Simulation summary

Li3N [P6/mmm] / PBE+D3 / calculated energy band gap: 1.13 eV [measured: band gap 2.2 eV (300 K)]
Hf1 O8 Si3 [#5] / HSE06 / calculated energy band gap: 6.85 eV
HgBe3S2Se2 [Pmm2] / HSE06@PBE / calculated energy band gap: 2.36 eV
Mg1 Se2 Sr1 [#123] / r²SCAN+rVV10 / calculated energy band gap: 1.54 eV